DFT results

PdPt3As8 (space group R-3)
functional: GGA-PBEsol
shear sound speed (polycrystalline): 2.897 km/s
Debye temperature derived from elastic moduli: 366.9 K

MnGaGe (space group P4/nmm), -2.4% uniaxial strain along [100]
functional: PBEsol+DMFT
maximum PM-phase persistent d-shell moment: 2.339 Bohr magnetons
max. instantaneous d moment: 2.854 Bohr magnetons

S7 Sn3 Te1 Ti1 (space group P3m1, no. 156)
functional: BEEF-vdW
remark: doubtful: it relaxed to a cell whose proportions differ from the given one's by over 8%
volume per atom: 25.6 Å^3/atom

Au2InAlS2Se2 (space group P1)
functional: HISS
remark: without LO-TO splitting
highest optical phonon frequency at Γ: 426 cm^-1

BaRh2In (space group R-3m)
functional: r²SCAN
DOS within ~0.2 eV of E$_F$: 0.707 states/eV per atom
average v$_F$: 3.836 10⁵ m/s
Drude ħω_p (rms average over x, y and z): 3.680 eV
basal-plane Drude plasma energy ħω_p: 4.308 eV
unscreened plasma frequency along c: 1.871 eV
⟨ρλ⟩ (orientational average): 16.32 10⁻¹⁶ Ω m²

Ge4 S3 Se2 Sr1 (space group Immm, no. 71)
functional: DFT-LDA
remark: doubtful: it includes the strain energy of another functional's geometry
formation energy from the elements: -0.60 eV/atom

Al1 As2 B3 Sb2 (space group Cm, no. 8)
functional: PET-OMat-S (machine-learned potential)
formation energy from the elements: 0.29 eV/atom

Co1 Cs2 Pd2 S4 (space group Fmmm, no. 69)
functional: HSE
calculated bandgap energy: 1.91 eV

HfZrMoN3 (space group P63mc)
functional: GGA-PBEsol
calculated bandgap energy: 0.00 eV

Ni2 Ti3 W1 (space group P4/mmm, no. 123)
functional: MACE-MPA-0 (machine-learned potential)
min. optical phonon freq. at Γ (imag. as negative): 74.78 cm^-1

As1 Pd1 S4 V2 (space group P$\bar{3}$m1, no. 164)
functional: GGA-PBEsol
c$_{33}$: 359.5 GPa
c$_{44}$: 20.17 GPa
isotropic Poisson ratio (VRH): 0.324
longitudinal wave velocity of the polycrystalline aggregate: 5.636 km/s
shear sound speed (polycrystalline): 2.877 km/s
Debye temperature derived from elastic moduli: 381.1 K

In1 Ti3 (space group I4/mmm, no. 139), +2% uniaxial strain along [001], other dimensions held
functional: DFT-LDA
remark: without LO-TO splitting
highest optical phonon frequency at Γ: 265 cm^-1